Calculated properties

Task: estimate the r2SCAN+rVV10 result for Cs2AsH in #63.
Answer: volume per atom 40.0 A^3/atom

Task: estimate the r2SCAN+rVV10 result for TbSeBr in #59.
Answer: volume per atom 30.8 A^3/atom

Q: What does r2SCAN+rVV10 give for In3SeCl7 in #156?
A: The volume per atom is 26.4 A^3/atom.

Task: estimate the DFT-r2SCAN result for Sr3Zn8Al3 intermetallic in #71.
Answer: volume per atom 20.2 A^3/atom